Computed values

| Crystal | Case | Functional | Spin density integrated over the atom's Voronoi cell [electrons] |
|---|---|---|---|
| diamond cubic Si | B_{Si}–Crᵢ center, charge 0, spin 5/2, about C3v symmetry, nucleus: Si with 1 B at 2.16 Å, 3 Si at 2.37 to 2.46 Å and 1 Cr at 2.59 Å, 2.59 Å from the atom with the most spin, mean of 3 alike | r²SCAN on HSE06 geometries | 0.071 |